{"compound": "(101) face of alpha-cristobalite SiO2 carrying 4.9 hydroxyls per square nanometre as single silanols", "system": "C atom (in C12H34HfN4; bonded to 3 H and N; C-N 1.48 Å; one of 3 alike) of reacted Hf(NEtMe)4 (turned into C12H34HfN4 (with H2 from the slab, on O)), θ = 0.61 nm⁻²", "method": "HSE06 ΔSCF on r2SCAN+rVV10 geometries", "remark": "not checked against measurements; other products may be lower", "C 1s BE shift with respect to C attached to 3 H and one N in gas-phase tetrakis(ethylmethylamino)hafnium [eV]": 0.70}
{"compound": "bare (110)-oriented molybdenum surface", "system": "C atom (bonded to 3 H and C; one of 3 alike) of intact adsorbed GaEt3, θ = 0.89 nm⁻²", "method": "RPBE ΔSCF on r2SCAN+rVV10 geometries", "remark": "not checked against measurements; at best metastable, as a reacted form is lower", "C 1s core-level shift vs. C bonded to 3 H and C in gaseous TEGa (adsorbate-free surface work function added) [eV]": -1.19}
{"compound": "bare RuAl(110)", "system": "C atom (in C2H6Al; bonded to 3 H and Al, and to Ru of the surface) of reacted AlMe2Cl (split into C2H6Al (on Ru) and Cl (on Al and Ru)), coverage 1.00 per nm²", "method": "PBEsol ΔSCF on r2SCAN+rVV10 geometries", "remark": "not checked against measurements; other products may be lower", "ΔBE(C 1s) vs. C bonded to 3 H and Al in AlMe2Cl(g) (adsorbate-free surface work function added) [eV]": -1.53}
{"compound": "bare (111)-oriented iridium surface", "system": "C atom (in C4H13NSi2; bonded to 3 H and Si; one of 4 alike) of reacted SiMe3(NHSiMe3) (split into C4H13NSi2 (on Ir) and 2 × CH3 (on Ir)), θ = 0.98 nm⁻²", "method": "r2SCAN ΔSCF on r2SCAN+rVV10 geometries", "remark": "not checked against measurements; other products may be lower; a charge-transfer final state, so the main line may lie higher", "core-level C 1s binding-energy shift (relative to C bonded to 3 H and Si in gaseous SiMe3(NHSiMe3), after adding the adsorbate-free surface's work function) [eV]": -0.02, "final-state (screening) part of the C 1s shift (relative to C bonded to 3 H and Si in gaseous SiMe3(NHSiMe3), after adding the adsorbate-free surface's work function) [eV]": -1.82}
{"compound": "clean Si(100)-p(2×2) surface with asymmetric dimers", "system": "C atom (in C2H6Al; bonded to 3 H and Al; one of 2 alike) of reacted AlMe3 (split into C2H6Al (on Si) and CH3 (on Si)), θ = 0.85 nm⁻²", "method": "PBEsol ΔSCF on r2SCAN+rVV10 geometries", "remark": "not checked against measurements; other products may be lower", "C 1s binding energy shift relative to C bonded to 3 H and Al in gas-phase trimethylaluminum [eV]": -1.39}
{"compound": "bare (110)-oriented tungsten surface", "system": "C atom (in C2H6N; bonded to 3 H and N; one of 4 alike) of reacted Sn(NMe2)4 (split into C4H12N2Sn (on W) and 2 × C2H6N (on W)), θ = 0.88 nm⁻²", "method": "r2SCAN ΔSCF on r2SCAN+rVV10 geometries", "remark": "not checked against measurements; other products may be lower", "vacuum-referenced C 1s binding-energy shift (using the adsorbate-free surface work function) relative to C bonded to 3 H and N in gaseous Sn(NMe2)4 [eV]": -0.65, "carbon 1s binding-energy shift due to initial-state effects, relative to C bonded to 3 H and N in an isolated TDMASn molecule, aligned to vacuum by adding the adsorbate-free slab's work function [eV]": 1.82, "final-state (screening) part of the C 1s shift (relative to C bonded to 3 H and N in gaseous Sn(NMe2)4, after adding the adsorbate-free surface's work function) [eV]": -2.47}
{"compound": "bare (0001)-oriented ruthenium surface", "system": "C atom (bonded to H and 2 C; one of 2 alike) of intact adsorbed Mo(C6H6)2, θ = 0.99 nm⁻²", "method": "r2SCAN ΔSCF on r2SCAN+rVV10 geometries", "remark": "not checked against measurements; partly dissociated, with a bond stretched by over 18%; at best metastable, as a reacted form is lower", "core-level C 1s binding-energy shift (relative to C bonded to H, 2 C and Mo in gaseous Mo(C6H6)2, after adding the adsorbate-free surface's work function) [eV]": -0.58, "initial-state part of the C 1s shift (relative to C bonded to H, 2 C and Mo in gaseous Mo(C6H6)2, after adding the adsorbate-free surface's work function) [eV]": 2.18, "final-state (screening) part of the C 1s shift (relative to C bonded to H, 2 C and Mo in gaseous Mo(C6H6)2, after adding the adsorbate-free surface's work function) [eV]": -2.76}
{"compound": "bare α-Al2O3(0001)", "system": "C atom (in C2H5; bonded to 2 H and C, and to Al of the surface) of reacted GaEt3 (split into C4H10Ga (on Al and O) and C2H5 (on Al)), coverage 0.73 per nm²", "method": "r2SCAN ΔSCF on r2SCAN+rVV10 geometries", "remark": "not checked against measurements; other products may be lower", "core-level C 1s binding-energy shift (relative to C bonded to 2 H, C and Ga in gaseous GaEt3) [eV]": -1.42, "initial-state part of the C 1s shift (relative to C bonded to 2 H, C and Ga in gaseous GaEt3) [eV]": -0.75, "final-state (screening) part of the C 1s shift (relative to C bonded to 2 H, C and Ga in gaseous GaEt3) [eV]": -0.67}
{"compound": "pristine TiN(100)", "system": "C atom (bonded to 2 H and C, and to Ti of the surface; one of 2 alike) of intact adsorbed C2H4, θ = 0.86 nm⁻²", "method": "RPBE ΔSCF on r2SCAN+rVV10 geometries", "remark": "not checked against measurements", "C 1s core-electron binding energy shift (ΔCEBE) from C attached to 2 H and another C in an isolated C2H4 molecule, with the adsorbate-free slab's work function added [eV]": -3.59}
{"compound": "H:Si0.5Ge0.5(100)-(2×1) with both atoms of every dimer singly H-terminated", "system": "C atom (in C2H6Ga; bonded to 3 H and Ga; one of 2 alike) of reacted GaMe3 (split into C2H6Ga (on Ge) and CH3 (on Si)), θ = 0.82 nm⁻²", "method": "r2SCAN ΔSCF on r2SCAN+rVV10 geometries", "remark": "not checked against measurements; one random arrangement of the alloy; other products may be lower", "shift in carbon 1s binding energy from that of carbon bonded to 3 H and Ga in trimethylgallium vapour [eV]": -0.92, "initial-state part of the C 1s shift (relative to C bonded to 3 H and Ga in gaseous GaMe3) [eV]": 0.68, "final-state (screening) part of the C 1s shift (relative to C bonded to 3 H and Ga in gaseous GaMe3) [eV]": -1.60}
{"compound": "β-Si3N4(0001) surface with 6.0 NH2 and 6.0 NH groups per nm²", "system": "C atom (in C10H24MoN3; bonded to 3 H and C; one of 6 alike) of the adsorbed product of the step N-H* + Mo(NtBu)2(NMe2)2 → N-Mo(NtBu)2(NMe2)* + HNMe2, θ = 0.67 nm⁻²", "method": "PBEsol ΔSCF on r2SCAN+rVV10 geometries", "remark": "not checked against measurements; the product may have lower forms", "core-level C 1s binding-energy shift (relative to C bonded to 3 H and C in gaseous Mo(NtBu)2(NMe2)2) [eV]": -0.76}
{"compound": "amorphous InGaZnO4 with 6.9 OH per nm²", "system": "C atom (bonded to 2 H, O and C; one of 4 alike) of intact adsorbed Si(OEt)4, coverage 0.86 per nm²", "method": "HSE06 ΔSCF on r2SCAN+rVV10 geometries", "remark": "not checked against measurements; one small patch, and a learned potential made the glass; the surface is metastable, as it has a lower form; partly dissociated, with a bond stretched by over 18%; a bond of the surface opens", "core-level C 1s binding-energy shift (relative to C bonded to 2 H, O and C in gaseous Si(OEt)4) [eV]": -1.01}
{"compound": "pristine NiAl(110)", "system": "C atom (bonded to 3 H and N; C-N 1.45 Å; one of 2 alike) of intact adsorbed Ti(NMe2)4, θ = 1.08 nm⁻²", "method": "r2SCAN ΔSCF on r2SCAN+rVV10 geometries", "remark": "not checked against measurements; the hole is probably overscreened in this small cell; a charge-transfer final state, so the main line may lie higher", "ΔEB(C 1s) vs. gas-phase Ti[N(CH3)2]4 (C bonded to 3 H and N) after adding Φ of the adsorbate-free surface to the Fermi-referenced EB [eV]": 0.39, "final-state (screening) part of the C 1s shift (relative to C bonded to 3 H and N in gaseous Ti(NMe2)4, after adding the adsorbate-free surface's work function) [eV]": -1.44}
{"compound": "hydroxylated anatase TiO2(001), with 4.7 terminal OH per nm²", "system": "C atom (in C6H19N2Si, which has no bond to the surface; bonded to 3 H and Si; C-Si 1.85 Å) of reacted SiMe2(NMe2)2 (turned into C6H19N2Si (with H from the slab, with no bond to the surface)), coverage 0.78 per nm²", "method": "PBEsol ΔSCF on r2SCAN+rVV10 geometries", "remark": "not checked against measurements; the real surface's full reconstruction is left out; other products may be lower", "C 1s CLS (ref.: C bonded to 3 H and 1 Si in BDMADMS gas) [eV]": 0.82}
{"compound": "monoclinic hafnium dioxide", "system": "C(O)–F(O) pair, charge -1, on the O site with 4 Hf at 2.14 to 2.25 Å and the O site with 3 Hf at 2.04 to 2.14 Å, atom: C with 4 Hf at 2.11 to 2.14 Å, 1 F at 2.60 Å and 2 O at 2.68 to 2.73 Å, part of the defect", "method": "PBEsol ΔSCF on r2SCAN geometries", "remark": "such values missed their lab check", "C 1s core-level shift with respect to the carbon interstitial in the +4 charge state [eV]": -11.33}
{"compound": "bare NiSi(010), in the setting Pnma, whose b is the shortest axis", "system": "C atom (bonded to 3 H and In; one of 2 alike) of intact adsorbed InMe3, coverage 0.89 per nm²", "method": "r2SCAN ΔSCF on r2SCAN+rVV10 geometries", "remark": "not checked against measurements; the thin slab distorts; the surface is metastable, as it has a lower form; partly dissociated, with a bond stretched by over 18%; at best metastable, as a reacted form is lower", "C 1s XPS chemical shift vs. gas-phase In(CH3)3 (C bonded to 3 H and In) after adding the surface's pre-adsorption work function [eV]": -1.36, "initial-state part of the C 1s shift (relative to C bonded to 3 H and In in gaseous InMe3, after adding the adsorbate-free surface's work function) [eV]": 0.59, "final-state (screening) part of the C 1s shift (relative to C bonded to 3 H and In in gaseous InMe3, after adding the adsorbate-free surface's work function) [eV]": -1.95}
{"compound": "clean C54-TiSi2(001)", "system": "C atom (bonded to 3 H and N; one of 4 alike) of intact adsorbed SiMe2(NMe2)2, θ = 0.64 nm⁻²", "method": "RPBE ΔSCF on r2SCAN+rVV10 geometries", "remark": "not checked against measurements; the thin slab distorts; the surface is metastable, as it has a lower form", "work-function-corrected C 1s BE shift (adsorbate-free surface Φ added) relative to C bonded to 3 H and N in gas-phase Me2Si(NMe2)2 [eV]": -1.04}
{"compound": "pristine AlN(10-10)", "system": "C atom (in C3H9Si; bonded to 3 H and Si, and to Al of the surface) of reacted SiMe3Cl (split into C3H9Si (on Al and N) and Cl (on Al)), θ = 1.08 nm⁻²", "method": "r2SCAN ΔSCF on r2SCAN+rVV10 geometries", "remark": "not checked against measurements; other products may be lower", "ΔBE(C 1s) vs. C bonded to 3 H and 1 Si in Me3SiCl(g) [eV]": -0.39, "initial-state part of the C 1s shift (relative to C bonded to 3 H and Si in gaseous SiMe3Cl) [eV]": 1.14, "final-state (screening) part of the C 1s shift (relative to C bonded to 3 H and Si in gaseous SiMe3Cl) [eV]": -1.53}
{"compound": "bare (111)-oriented rhodium surface", "system": "C atom (bonded to H, 2 C and Zr; one of 5 alike) of intact adsorbed ZrCp(NMe2)3, θ = 1.01 nm⁻²", "method": "RPBE ΔSCF on r2SCAN+rVV10 geometries", "remark": "not checked against measurements; the hole is probably overscreened in this small cell; a charge-transfer final state, so the main line may lie higher", "core-level C 1s binding-energy shift (relative to C bonded to H, 2 C and Zr in gaseous ZrCp(NMe2)3, after adding the adsorbate-free surface's work function) [eV]": 0.15}
{"compound": "Al2O3 on (0001)-oriented SiC (4H polytype)", "system": "C atom (bonded to 3 Si at 1.87 to 1.90 Å and 1 Al at 1.99 Å; 3.0 Å from the defect's centre; 0.8 Å into the 4H-SiC from the interface at the C face (000-1) of 4H-SiC) at a C dangling bond (backed by three Si) (charge 0; spin moment 1 μB; 1.1 Å into the 4H-SiC from the interface at the C face (000-1) of 4H-SiC) in a stack", "method": "HSE06 ΔSCF", "remark": "atoms' shifts narrowly missed their lab check; one small model of the interface; the mean of any spin-split line", "C 1s chemical shift relative to the same atom in the absence of the defect [eV]": -0.01}